Crystal	Symmetry	Method	Shortest Cu–S bond length [angstrom]	Shortest Mn–S bond length [angstrom]	Shortest Zr–S bond length [angstrom]
copper manganese zirconium sulfide CuMnZrS4	Imma	DFT (r2SCAN)	2.28	2.49	2.55